compound, space group, system, theory, result
C24H18Cu2I2N4O3, "C2, No. 5", -, r2SCAN+rVV10, electron effective mass along [010] 3.4 m_e; electron effective mass along a direction 19° from [10−1] 11 m_e
C10H18CdN4O8, C2/m, -, r2SCAN+rVV10, ∂Eg/∂p -103 meV/GPa; computed hydrostatic deformation potential of the gap (dE_g/dlnV) 2.06 eV; computed V(∂Eg^dir/∂V) 1.60 eV; bulk modulus −V(∂P/∂V) 19.9 GPa
RbNa3Ag2As2, Pm, -, r2SCAN+rVV10, shortest Ag–As distance 2.53 Å; shortest Na–As distance 3.01 Å; dNN(Na–Na) 3.16 Å; shortest Rb–As distance 3.29 Å
Y2Ru3Ga4, "Fmmm, No. 69", -, DFT-r2SCAN, cell volume per atom 18.0 Å³/atom
LaRhSn5, "P4/mmm, No. 123", 119Sn Mössbauer spectroscopy, DFT-r2SCAN, site-averaged isomer shift δIS (CaSnO3 or SnO2 reference) 2.29 mm/s
ScPt2Ge, Cmcm, -, DFT-r2SCAN, ratio of absorption cross-section to particle volume for a small sphere suspended in water at wavelengths of 400 to 700 nm 11 μm²/μm³; ratio of absorption cross-section to particle volume for a small sphere suspended in water at wavelengths of 700 to 1350 nm 5.2 μm²/μm³
Ba2Ga, "I4/mmm, No. 139", -, r2SCAN+rVV10, D(EF) 0.65 per eV per atom
C11H13ClN2O2, "P2_1, No. 4", -, r2SCAN+rVV10 shifted to the HSE06 gap, n at 589 nm along the indicatrix axis 5° from the crystallographic c axis 1.67; b-axis refractive index at 589 nm 1.78; refractive index at 589 nm nearly parallel to a* 1.93
Cs2MgCdAs2, "P-4m2, No. 115", -, r2SCAN+rVV10 shifted to the HSE06 gap, computed absorption onset relative to the band gap 0.15 eV; threshold energy for direct absorption of 10 per micrometer 2.67 eV; optical absorption coefficient for vertical transitions at a wavelength of 589 nm 4.9 per μm; photovoltaic efficiency limit of a 0.5 μm film from direct optical transitions 26.3 %
C26H37ClO6SSi, "P1, No. 1", -, r2SCAN+rVV10, effective electron mass in the a direction 12 m_e
VCr2Si, "P4_2/mmc, No. 131", -, DFT-r2SCAN, lightness in the CIE L*a*b* color space 83; redness (a*) 1; CIELAB yellow-blue coordinate b* 0.00; C* 1
MgCrIr4Ga2, P4/mmm, -, DFT-r2SCAN, shortest Cr–Ir distance 2.60 Å; shortest Ir–Ga distance 2.60 Å; shortest Mg–Ir distance 2.65 Å
Na2PuHfS4, P2/m, -, DFT-r2SCAN, cell volume per atom 21.6 Å³/atom
Mg8Ir2Au, "C2/m, No. 12", -, DFT-r2SCAN, heat of formation -0.36 eV/atom
BaPdAg2In4, R-3m, -, DFT-r2SCAN, energy width ΔE of the hyperbolic window 0.00 eV; mean imaginary part of the interband dielectric function from 800 to 2500 nm 28
ErNi4As2, "P4_2/mnm, No. 136", -, DFT-r2SCAN, Im ε_inter at ħω = 0.5 eV 99; Im ε_inter at ħω = 0.75 eV 57; Im ε_inter at ħω = 1 eV 28; Im ε_inter at ħω = 1.25 eV 24; Im ε_inter at ħω = 1.5 eV 19; Im ε_inter at ħω = 2 eV 14